crystal & space group & case & functional & remark & result \\
\hline
cubic Al3 Cr2 O12 Y3 & Ia$\bar{3}$d, #230 & evaluated at temperature T = 600 K & r2SCAN+U & - & 50% quantile of the κ$_L$-weighted phonon frequency distribution 61 cm^-1; 90% quantile of the κ$_L$-weighted phonon frequency distribution 185 cm^-1 \\
a-Nb$_{0.6}$Hf$_{0.4}$O$_{1.4}$N$_{0.6}$ in contact with 4H-SiC & - & - & r²SCAN & a learned potential made the glass & insulator mass density ρ 6.370 g/cm3; high-frequency dielectric constant of the insulator 5.544 \\
tetragonal Al1 Co2 Ir2 Zn1 Zr2 & P$\bar{4}$m2, #115 & - & r²SCAN & - & modulus of the iridium nuclear quadrupole coupling e²Qq/h 42.3 MHz; maximum iridium nuclear quadrupole resonance (NQR) frequency 23.4 MHz \\
rhombohedral Np1 Pu3 Rb4 Te8 & R$\bar{3}$m, #166 & - & r2SCAN+rVV10 shifted to the HSE06 gap & - & computed absorption onset relative to the band gap 0.05 eV; direct-transition absorption onset at α = 10 × 10⁴ cm⁻¹ 2.13 eV; direct-transition absorption coefficient α(589 nm) 7.9 per μm; ideal solar cell efficiency for a 0.5 μm thick absorber with direct absorption only 25.2 % \\
orthorhombic Mg1 Si1 Sr1 & Pnma, #62 & silicon self-interstitial & HSE06 & further charges may be stable & (2+/0) thermodynamic transition level above the valence band edge 0.13 eV; (2+/0) thermodynamic transition level below the conduction band edge 0.22 eV \\
ZnS0.0625Te0.9375/InP0.6875Sb0.3125 on InAs(110) & - & - & HSE06 + spin-orbit coupling & this method failed a lab check: barrier for electrons & E$_c$(second layer) - E$_c$(first layer) -0.993 eV \\
cubic Fe1 O4 V2 & Fd$\bar{3}$m, #227 & - & HSE06+D3 & D3 may have made this false & formation energy per atom -2.46 eV per atom \\
tetragonal Au1 Ca2 Ga3 Zn4 & P$\bar{4}$m2, #115 & - & r²SCAN & - & electric field gradient V$_{zz}$ at Au -3.50 ×10²¹ V/m²; EFG asymmetry parameter η at the Au site 0.00 \\
monoclinic Au1 Nb2 Zn1 & P2$_1$/m, #11 & 197Au Mössbauer spectrum & r²SCAN & - & Au Mössbauer ΔE$_Q$ -1.74 mm/s; electric field gradient V$_{zz}$ at Au -16.2 ×10²¹ V/m²; EFG asymmetry parameter η at the Au site 0.26 \\
Ir2ZnB2 & I4/mmm & - & HSE06 + spin-orbit coupling & - & intrinsic a-axis conductivity per unit relaxation time (σ$_a$/τ) at T = 300 K 140 ×10¹⁸ per Ω m s; intrinsic a-axis conductivity per unit relaxation time (σ$_a$/τ) at T = 600 K 160 ×10¹⁸ per Ω m s; intrinsic a-axis conductivity per unit relaxation time (σ$_a$/τ) at T = 900 K 180 ×10¹⁸ per Ω m s; intrinsic c-axis conductivity per unit relaxation time (σ$_c$/τ) at T = 300 K 12 ×10¹⁸ per Ω m s; intrinsic c-axis conductivity per unit relaxation time (σ$_c$/τ) at T = 600 K 13 ×10¹⁸ per Ω m s; intrinsic c-axis conductivity per unit relaxation time (σ$_c$/τ) at T = 900 K 15 ×10¹⁸ per Ω m s \\
rhombohedral Co1 Pd1 Pt2 & R$\bar{3}$m, #166 & - & r²SCAN & - & electric field gradient V$_{zz}$ at Co 1.43 ×10²¹ V/m²; modulus of the cobalt nuclear quadrupole coupling e²Qq/h 14.5 MHz; maximum cobalt nuclear quadrupole resonance (NQR) frequency 3.11 MHz \\
CdSO4·H2O & P21/c & Ag on Cd's site, in the growth that favours it most & r2SCAN with HSE06 band edges & - & defect formation energy ΔH$_D$,q (q = +1, E$_F$ = E$_V$) -0.15 eV \\
CuNi3Sn2S8 & Imm2 & - & r²SCAN & - & T$_C$ 263 K; T$_{ord}$ (mean field) 392 K; spin-wave stiffness 1500 meV Å²; exchange stiffness coefficient 2.4 pJ/m \\
monoclinic Bi1 Hg1 N1 & C2/m, #12 & - & r2SCAN+rVV10 & - & modulus of the mercury nuclear quadrupole coupling e²Qq/h 429 MHz; maximum mercury nuclear quadrupole resonance (NQR) frequency 215 MHz \\
tetragonal Ca1 Ge2 Mn1 Ni1 & I$\bar{4}$m2, #119 & - & r2SCAN + spin-orbit coupling & - & anisotropy constant K 0.033 MJ/m³; E$_{MAE}$ 0.018 meV per magnetic atom \\
monoclinic Ge1 Ir2 Zr2 & C2/c, #15 & - & r²SCAN & - & modulus of the iridium nuclear quadrupole coupling e²Qq/h 574 MHz; maximum iridium nuclear quadrupole resonance (NQR) frequency 316 MHz \\